1. Ti2AlN on a germanium(001) substrate: r2SCAN interface energy E_int -0.30 J/m²
2. cubic cadmium telluride (110) grown on tetragonal silver gallium selenide (101): r²SCAN+rVV10 with HSE06 band edges valence band discontinuity ΔE_v (positive if higher in CdTe) 0.37 eV, conduction band discontinuity ΔE_c (positive if higher in CdTe) 0.27 eV
3. ZnxCd1−xS (x = 0.25)/germanium heterojunction, (110) orientation, at the in-plane lattice constant of Ge: HSE06+SOC (remark: this method failed a lab check: barrier for electrons) conduction band discontinuity ΔE_c (positive if higher in Ge) 0.324 eV
4. film of hexagonal copper(I) iodide (11-20) on rock-salt lutetium nitride (100): r²SCAN+rVV10 W_sep 0.60 J/m², closest atomic contact across the interface 1.90 angstrom, dipole potential step across the interface 1.06 eV
5. film of hexagonal cadmium(0001) on trigonal hafnium disulfide (0001): r²SCAN+rVV10 closest atomic contact across the interface 2.90 angstrom, dipole potential step across the interface -1.26 eV
6. molybdenum ditelluride/WTeS bilayer: HSE06 with r²SCAN's spin-orbit shift computed band gap of WTeS 1.649 eV, computed band gap of MoTe2 1.367 eV
7. Hg0.6875Mg0.3125S/CdS0.5625Se0.4375 on InP(110): HSE06+SOC conduction band discontinuity ΔE_c (positive if higher in CdS0.5625Se0.4375) 0.467 eV, valence band discontinuity ΔE_v (positive if higher in Hg0.6875Mg0.3125S) -0.049 eV, computed band gap of Hg0.6875Mg0.3125S 1.291 eV, computed band gap of CdS0.5625Se0.4375 1.710 eV
8. Sr0.5Pb0.5Zr0.75Ti0.25O3/PbSn0.5Ti0.5O3 on PbSn0.5Ti0.5O3(001): a dielectric-dependent hybrid+SOC (remark: this method failed a lab check: barrier for electrons) conduction band discontinuity ΔE_c (positive if higher in PbSn0.5Ti0.5O3) -0.354 eV
9. scandium on a Cd2SeTe(001) substrate: r²SCAN with HSE06 band edges (remark: this method failed a lab check: a barrier's change between two contacts on one III–V crystal; this method failed a lab check: a barrier's change between two nitrides or other such compounds on Si or Ge) n-SBH -0.37 eV, p-SBH 1.47 eV
10. ZrSe2 on Mo0.75W0.25Te2: r²SCAN+rVV10 (remark: unreliable, as it has next to no gap) binding energy between the layers 15.73 meV/Å^2, interfacial distance 3.624 angstrom, interlayer dipole step 0.206 eV
11. film of tetragonal magnesium fluoride (100) on hexagonal tungsten carbide (10-10): r²SCAN+rVV10 (remark: this method missed its lab check) bulk static dielectric constant of the film material along the film normal 5.29, bulk ε_∞ of the film material along the surface normal 1.96
12. Pbam PbZrO3(001) on P63/mmc YCuO2(11-20): r²SCAN+rVV10 W_sep 1.85 J/m², closest atomic contact across the interface 2.24 angstrom, dipole potential step across the interface 0.08 eV